DFT results

Calculations on a sheet of NbWTe₃S (in the NbWSe₃S lattice) with DFT-PBEsol yield a density of states N(E) averaged over approximately EF ± 0.2 eV of 0.964 states/eV per atom.
With DFT-PBE, we obtain for AgCuCl₂ in P3m1, No. 156 (+3.6% biaxial strain parallel to (0001)) a minimum optical phonon frequency ω_min at the Γ point (imaginary modes negative) of 17.69 cm-1.
Calculations on Ba2BiTaO6 in R-3 with MACE-MPA-0+D3(BJ) (machine-learned potential) yield a volume per atom of 16 Å^3/atom.
Calculations on ordered Ga₀.₅Al₀.₅As in Pmn2₁, No. 31 with PET-MAD-S 1.6 (machine-learned potential) yield a volume per atom of 23 Å^3/atom.
Calculations on PbSnO2 in P4mm with PBE+D3(BJ) yield a volume per atom of 19 Å^3/atom.
Calculations on Y₂Sc₃N₅ in C2/m, No. 12 (uniaxial strain ∥ [100]: -3%) with PET-OMAD-S (machine-learned potential) yield an E_strained − E_unstrained of 11.41 meV/atom and an axial stress under uniaxial loading (tensile positive) of -9.681 GPa.
Calculations on Ca₂ZnN₂ in I4/mmm, No. 139 (+1.6% biaxial strain parallel to (001)) with PET-MAD-S 1.6 (machine-learned potential) yield an E_strained − E_unstrained of 4.179 meV/atom and a mean in-plane normal stress in the tension-positive convention of 2.525 GPa.
With DFT-r2SCAN, we obtain for LiNb₄O₅F in P4/mmm, No. 123 a volume per atom of 13 Å^3/atom.
Calculations on ZrW₂Mo in P2/m, No. 10 (+1.5% shear, axes [001] and [010]) with DFT-PBE yield an avg. NN distance rNN of 2.760 Å, a distance from zirconium to the closest atom in its first coordination shell of 2.780 Å and a distance from zirconium to the furthest atom in its first coordination sphere of 2.852 Å.
With DFT-PBEsol, we obtain for ordered Al₀.₇₅In₀.₂₅P in P4̄3m, No. 215 (uniaxial strain ∥ [001]: -1%) a volume per atom of 22 Å^3/atom.
With DFT-r2SCAN, we obtain for ordered Ba₀.₅Sr₀.₅PtO₃ in P6̄m2, No. 187 a theoretical smallest direct gap of 2.305 eV.
Calculations on ordered Sn₀.₂Si₀.₈C in P3m1, No. 156 with DFT-PBEsol (remark: without LO-TO splitting) yield a highest optical phonon frequency at Γ of 916 cm-1.
Calculations on In4AlN5 in C2/m (+1% biaxial strain in the (001) plane) with DFT-PBEsol yield a cell length a of 10.78 Å, a b-axis length of 3.237 Å, a lattice constant c of 7.893 Å, a volumetric mass density of 7.758 g/cm³, an avg. NN distance rNN of 2.202 Å and a distance from aluminum to the closest atom in its first coordination shell of 2.133 Å.
With DFT-PBEsol, we obtain for Zr₆FeTe₂ in P6̄2m, No. 189 (uniaxial strain ∥ [11̄00]: -1.5%) (remark: doubtful) a mean transverse strain ε_trans of 0.460 %.
With r2SCAN+D3(BJ)-ATM, we obtain for ZrSn3S8 in R-3m (+1.6% uniaxial strain along [0001], other dimensions held) an electron band mass of 0.46 m0.
Calculations on tetragonal BaNi₂As₂ (uniaxial strain ∥ [110]: -2.4%) with DFT-PBEsol yield a cell length a of 4.029 Å, a lattice constant c of 11.85 Å, a volumetric mass density of 6.986 g/cm³, an avg. NN distance rNN of 2.529 Å, a distance from nickel to the closest atom in its first coordination shell of 2.328 Å and a distance from nickel to the furthest atom in its first coordination sphere of 2.328 Å. Experiment gives unstrained BaNi2As2 (ThCr2Si2 type, I4/mmm) a = 4.136, c = 11.66 Å (single crystal, 200 K, single-crystal neutron diffraction).
Calculations on rocksalt VN in Fm3̄m, No. 225 with DFT-PBE yield a formation energy of -1.0 eV/atom. Measurements on it find a formation enthalpy of -217.3 kJ/mol, or -1.126 eV/atom (B1).
With rev-vdW-DF2, we obtain for Pt3SeS5 in P3m1 (+3% biaxial strain in the (0001) plane, other dimensions held) (remark: doubtful: the gap is so narrow that the bands may be crossed or inverted) a theoretical smallest direct gap of 0.558 eV.
With DFT-PBE, we obtain for MnO₂ in Fm3̄m, No. 225 a volumetric mass density of 5.289 g/cm³, an avg. NN distance rNN of 2.070 Å, a cell length a of 4.779 Å and a shortest interatomic distance involving Mn of 2.070 Å. In the lab, MnO2 (polianite (rutile type), P42/mnm) shows a density of 5.043 g/cm³ (X-ray diffraction).
Calculations on Ag₂CoInF₇ in Imma, No. 74 with PBE+U yield a magnetic moment of 0.3 μB per atom.
With DFT-PBEsol, we obtain for ordered In₀.₅Ga₀.₅As₀.₇₅Sb₀.₂₅ in Pm, No. 6 (+1% biaxial strain parallel to (001)) a distance from indium to the furthest atom in its first coordination sphere of 2.792 Å and a strain component in the direction normal to (001) of -0.597 %.
With GFN1-xTB (tight binding), we obtain for ordered Sn₀.₂₅Si₀.₂₅Ge₀.₅ in C2/m, No. 12 (+1% biaxial strain parallel to (001)) a volume per atom of 26 Å^3/atom.
Calculations on BaLaMn2Sb4 in I4mm (+1.2% biaxial strain in the (110) plane) with SevenNet-0 (machine-learned potential) yield a volume per atom of 29 Å^3/atom.
With DFT-PBE, we obtain for RbAgI₂ in P3̄m1, No. 164 a volume per atom of 39 Å^3/atom.